r2SCAN meta-GGA predicts that a neutral Zr-on-Hf antisite (site 1 of 2) in Hf2Zr2N3 (R3m) (28-atom cell) (remark: doubtful) has a near-Fermi-level density of states (DOS, window half-width ≈ 0.4 eV) of 0.408 states/eV per atom.
DFT (PBEsol) gives a neutral Si-on-Ge antisite (site 1 of 3) in W4Ge3Si5 (Cm) (36-atom cell) a near-Fermi-level density of states (DOS, window half-width ≈ 0.4 eV) of 0.175 states/eV per atom.